DFT results

Pd(AsF6)2 (P-1, triclinic), p-type conduction
functional: r²SCAN with spin–orbit coupling
remark: The undoped crystal's own electrons and holes change the coefficient by 10 μV/K or more up to 10¹⁹ per cm³ at 600 K and up to 10²⁰ at 900 K, and the second set's often at heavier doping and lower temperature too. Those values, of which some even have their sign reversed, hang on the gap, and on giving electrons and holes the same relaxation time. r2SCAN usually makes a gap too narrow. HSE06 gives these bands a gap of 2.97 eV; The holes are so heavy that they may hop rather than move in bands, which the calculation assumes
highest power factor over relaxation time (300 K): 2.6 ×10¹⁰ W/(m K² s)
highest power factor over relaxation time (600 K): 1.6 ×10¹⁰ W/(m K² s)
highest power factor over relaxation time (900 K): 1.1 ×10¹⁰ W/(m K² s)

alpha-ZrI2, n-type carriers
functional: r²SCAN with spin–orbit coupling
remark: The undoped crystal's own electrons and holes change the coefficient by 10 μV/K or more up to 10¹⁸ per cm³ at 300 K, up to 10²⁰ at 600 K and up to 10²⁰ at 900 K, and the second set's often at heavier doping and lower temperature too. Those values hang on the gap, and on giving electrons and holes the same relaxation time. r2SCAN usually makes a gap too narrow. HSE06 gives these bands a gap of 0.64 eV
highest power factor over relaxation time (300 K): 19 ×10¹⁰ W/(m K² s)
highest power factor over relaxation time (600 K): 36 ×10¹⁰ W/(m K² s)
highest power factor over relaxation time (900 K): 42 ×10¹⁰ W/(m K² s)

C16H11Cl4CsO6 (P-1, triclinic), n-type carriers
functional: HSE06 with spin–orbit coupling
highest power factor over relaxation time (300 K): 5.4 ×10¹⁰ W/(m K² s)
highest power factor over relaxation time (600 K): 8.7 ×10¹⁰ W/(m K² s)
highest power factor over relaxation time (900 K): 8.5 ×10¹⁰ W/(m K² s)

mercury zinc selenide (HgZnSe2) (Cm, monoclinic), n-type carriers
functional: HSE06 with spin–orbit coupling
highest power factor over relaxation time (300 K): 1.1 ×10¹⁰ W/(m K² s)
highest power factor over relaxation time (600 K): 3.0 ×10¹⁰ W/(m K² s)
highest power factor over relaxation time (900 K): 5.4 ×10¹⁰ W/(m K² s)

Ba3SrTi4O12 (I4mm), electrons
functional: HSE06 with spin–orbit coupling
highest power factor over relaxation time (300 K): 9.1 ×10¹⁰ W/(m K² s)
highest power factor over relaxation time (600 K): 23 ×10¹⁰ W/(m K² s)
highest power factor over relaxation time (900 K): 38 ×10¹⁰ W/(m K² s)

magnesium cadmium sulfide (MgCdS2) (Cm, monoclinic), p-type conduction
functional: r²SCAN with spin–orbit coupling
highest power factor over relaxation time (with a coefficient of at least 100 microvolt per K, 300 K): 15 ×10¹⁰ W/(m K² s)

BaSbO(BO3) (Pnma), electrons
functional: r²SCAN with spin–orbit coupling
highest power factor over relaxation time (300 K): 10 ×10¹⁰ W/(m K² s)
highest power factor over relaxation time (600 K): 27 ×10¹⁰ W/(m K² s)
highest power factor over relaxation time (900 K): 39 ×10¹⁰ W/(m K² s)

BeSnAsP (I212121), holes
functional: HSE06 with spin–orbit coupling
highest power factor over relaxation time (300 K): 7.9 ×10¹⁰ W/(m K² s)
highest power factor over relaxation time (600 K): 29 ×10¹⁰ W/(m K² s)
highest power factor over relaxation time (900 K): 58 ×10¹⁰ W/(m K² s)